Q: What does MACE-MPA-0 (machine-learned potential) give for Pb2Ag2Bi2Se3S3 in Pm?
A: The frequency of the lowest Γ-point optical mode (negative values denote imaginary frequencies) is 19.91 cm^-1.

Task: estimate the GGA-PBEsol result for O4 Si1 Ti1 in Cmmm.
Answer: frequency of the lowest Γ-point optical mode (negative values denote imaginary frequencies) 81.50 cm^-1

Task: estimate the MACE-MPA-0 (machine-learned potential) result for Ti4C2AsSe in P-6m2.
Answer: frequency of the lowest Γ-point optical mode (negative values denote imaginary frequencies) 117.3 cm^-1

Task: estimate the GGA-PBEsol result for LaPdAs in I41md.
Answer: frequency of the lowest Γ-point optical mode (negative values denote imaginary frequencies) 48.40 cm^-1

Q: What does r2SCAN meta-GGA give for Cl2 Cs2 F4 Hf1 in C2/m?
A: The frequency of the lowest Γ-point optical mode (negative values denote imaginary frequencies) is 26.94 cm^-1.

Task: estimate the PET-OMat-S (machine-learned potential) result for Co7 Cu1 Nb1 Ta3 in P3m1.
Answer: frequency of the lowest Γ-point optical mode (negative values denote imaginary frequencies) -28.54 cm^-1

Q: What does PET-OMat-S (machine-learned potential) give for Na1 Se2 Ti1 in C2/c?
A: The frequency of the lowest Γ-point optical mode (negative values denote imaginary frequencies) is 53.19 cm^-1.

Q: What does GGA-PBEsol give for Co2 Pu1 in Fd3̄m (remark: doubtful)?
A: The frequency of the lowest Γ-point optical mode (negative values denote imaginary frequencies) is 94.81 cm^-1.

Q: What does PET-OMat-S (machine-learned potential) give for Hf5 In2 N3 in R3̄m?
A: The frequency of the lowest Γ-point optical mode (negative values denote imaginary frequencies) is 42.66 cm^-1.

Task: estimate the EAM (force field) result for Pd5 Pt4 in C2/m.
Answer: frequency of the lowest Γ-point optical mode (negative values denote imaginary frequencies) 69.12 cm^-1

Task: estimate the GGA-PBEsol result for V7Ge in Pm-3.
Answer: frequency of the lowest Γ-point optical mode (negative values denote imaginary frequencies) 147.8 cm^-1

Task: estimate the vdW-DF result for Au1 I1 O2 Sr2 in R3̄m.
Answer: frequency of the lowest Γ-point optical mode (negative values denote imaginary frequencies) 50.65 cm^-1

Q: What does PET-OMat-S (machine-learned potential) give for Ga1 Mg1 Ni1 in I4mm?
A: The frequency of the lowest Γ-point optical mode (negative values denote imaginary frequencies) is 164.2 cm^-1.

Task: estimate the PBEsol+D3(BJ) result for Br1 H3 Sn1 in Cmc2₁.
Answer: frequency of the lowest Γ-point optical mode (negative values denote imaginary frequencies) 25.93 cm^-1

Q: What does PET-MAD-S 1.6 (machine-learned potential) give for N6 S2 Sn6 Te1 in P3̄1m?
A: The frequency of the lowest Γ-point optical mode (negative values denote imaginary frequencies) is -151.9 cm^-1.

Task: estimate the HSE06 hybrid DFT result for MoPtAgAl in F-43m.
Answer: frequency of the lowest Γ-point optical mode (negative values denote imaginary frequencies) 105.2 cm^-1